DFT results

scalar-relativistic PBE0 gives a two-atom system of uncharged Li and Mo in free space (lowest electronic state found, spin-unrestricted) (remark: unlike r2SCAN's) a net number of unpaired spins at a separation of 1.1 Å of 1. scalar-relativistic r2SCAN predicts that a two-atom system of uncharged Cd and Tl in free space (lowest electronic state found, spin-unrestricted) has a net number of unpaired spins at a separation of 2.6 Å of 1 and a net number of unpaired spins at a separation of 2.8 Å of 1. scalar-relativistic ωB97M-V gives a two-atom system of uncharged Mn and Se in free space (lowest electronic state found, spin-unrestricted) (remark: unlike r2SCAN's) a net number of unpaired spins at a separation of 1.1 Å of 3, a net number of unpaired spins at a separation of 1.3 Å of 3, a net number of unpaired spins at a separation of 1.4 Å of 3 and a net number of unpaired spins at a separation of 1.5 Å of 3. scalar-relativistic r2SCAN gives a two-atom system of uncharged Br and Ba in free space (lowest electronic state found, spin-unrestricted) (remark: spin-contaminated, so the true ground state's may differ) a net number of unpaired spins at a separation of 0.7 Å of 1, a net number of unpaired spins at a separation of 1.1 Å of 1 and a net number of unpaired spins at a separation of 1.5 Å of 1. scalar-relativistic LDA predicts that an isolated pair of neutral Mg and Tl atoms (lowest electronic state found, spin-unrestricted) (remark: unlike r2SCAN's) has a net number of unpaired spins at a separation of 1.8 Å of 1. scalar-relativistic Hartree-Fock gives a two-atom system of uncharged Se and Pd in free space (lowest electronic state found, spin-unrestricted) (remark: the basis may hold a barely bound electron too tightly; unlike r2SCAN's) a net number of unpaired spins at a separation of 0.35 Å of 2. scalar-relativistic ωB97M-V predicts that an isolated pair of neutral Sc and Re atoms (lowest electronic state found, spin-unrestricted) (remark: unlike r2SCAN's) has a net number of unpaired spins at a separation of 0.3 Å of 0.00. scalar-relativistic r2SCAN predicts that a two-atom system of uncharged W and Tl in free space (lowest electronic state found, spin-unrestricted) has a net number of unpaired spins at a separation of 0.45 Å of 1, a net number of unpaired spins at a separation of 0.5 Å of 1, a net number of unpaired spins at a separation of 0.6 Å of 1, a net number of unpaired spins at a separation of 0.7 Å of 1, a net number of unpaired spins at a separation of 0.8 Å of 1 and a net number of unpaired spins at a separation of 0.9 Å of 1. scalar-relativistic r2SCAN predicts that an isolated pair of neutral Li and Hg atoms (lowest electronic state found, spin-unrestricted) has a net number of unpaired spins at a separation of 0.125 Å of 3, a net number of unpaired spins at a separation of 0.15 Å of 3, a net number of unpaired spins at a separation of 0.2 Å of 3, a net number of unpaired spins at a separation of 0.25 Å of 3, a net number of unpaired spins at a separation of 0.3 Å of 3 and a net number of unpaired spins at a separation of 0.35 Å of 1. scalar-relativistic r2SCAN gives a two-atom system of uncharged Ti and Zn in free space (lowest electronic state found, spin-unrestricted) a net number of unpaired spins at a separation of 1.1 Å of 4, a net number of unpaired spins at a separation of 1.2 Å of 4, a net number of unpaired spins at a separation of 1.3 Å of 4, a net number of unpaired spins at a separation of 1.4 Å of 4, a net number of unpaired spins at a separation of 1.5 Å of 4 and a net number of unpaired spins at a separation of 1.6 Å of 4. scalar-relativistic CCSD(T) gives an isolated pair of neutral N and Mg atoms (lowest electronic state found, spin-unrestricted) (remark: unlike r2SCAN's) a net number of unpaired spins at a separation of 1.8 Å of 3. scalar-relativistic r2SCAN predicts that a two-atom system of uncharged Ar and Ge in free space (lowest electronic state found, spin-unrestricted) has a net number of unpaired spins at a separation of 0.2 Å of 4, a net number of unpaired spins at a separation of 0.25 Å of 2, a net number of unpaired spins at a separation of 0.3 Å of 2, a net number of unpaired spins at a separation of 0.35 Å of 0.00, a net number of unpaired spins at a separation of 0.4 Å of 0.00 and a net number of unpaired spins at a separation of 0.45 Å of 2. scalar-relativistic ωB97M-V gives a two-atom system of uncharged Kr and I in free space (lowest electronic state found, spin-unrestricted) (remark: unlike r2SCAN's) a net number of unpaired spins at a separation of 0.5 Å of 3. scalar-relativistic r2SCAN gives an isolated pair of neutral In and Tl atoms (lowest electronic state found, spin-unrestricted) a net number of unpaired spins at a separation of 1.5 Å of 2, a net number of unpaired spins at a separation of 1.6 Å of 2, a net number of unpaired spins at a separation of 1.8 Å of 2, a net number of unpaired spins at a separation of 2 Å of 2, a net number of unpaired spins at a separation of 2.2 Å of 2 and a net number of unpaired spins at a separation of 2.4 Å of 2. scalar-relativistic r2SCAN predicts that a two-atom system of uncharged Pd and Pt in free space (lowest electronic state found, spin-unrestricted) (remark: spin-contaminated, so the true ground state's may differ) has a net number of unpaired spins at a separation of 0.45 Å of 0.00, a net number of unpaired spins at a separation of 0.5 Å of 0.00, a net number of unpaired spins at a separation of 0.6 Å of 0.00 and a net number of unpaired spins at a separation of 0.7 Å of 0.00. scalar-relativistic r2SCAN predicts that a two-atom system of uncharged Cd and Hg in free space (lowest electronic state found, spin-unrestricted) has a net number of unpaired spins at a separation of 0.9 Å of 2, a net number of unpaired spins at a separation of 1 Å of 2, a net number of unpaired spins at a separation of 1.1 Å of 2, a net number of unpaired spins at a separation of 1.2 Å of 2, a net number of unpaired spins at a separation of 1.3 Å of 2 and a net number of unpaired spins at a separation of 1.4 Å of 2.